{"compound": "monoclinic Sc₄CTe₂S", "space_group": "No. 10", "method": "r2SCAN meta-GGA", "CIELAB lightness L*": 63, "a*": 1, "CIELAB yellow-blue coordinate b*": -2, "CIELAB chroma": 2}
{"compound": "monoclinic Au₁₁PtLa", "space_group": "No. 12", "method": "r2SCAN meta-GGA", "average Bader charge of La [e]": 1.86, "average Bader charge of Pt [e]": -0.25, "average Bader charge of Au [e]": -0.15}
{"compound": "orthorhombic CuSrAs₂", "space_group": "No. 63", "method": "r2SCAN meta-GGA", "Sr 4d contribution to N(EF) in states per eV per Sr atom": 0.13, "Cu 3d contribution to N(EF) in states per eV per Cu atom": 0.14, "As 4s contribution to N(EF) in states per eV per As atom": 0.033, "As 4p contribution to N(EF) in states per eV per As atom": 0.36}
{"compound": "orthorhombic Pt₄MgYSi₂", "space_group": "No. 38", "method": "r2SCAN meta-GGA", "400–700 nm absorption cross section per volume of a sphere in water in the small-particle limit [μm²/μm³]": 16, "700–1350 nm absorption cross section per volume of a sphere in water in the small-particle limit [μm²/μm³]": 5.7}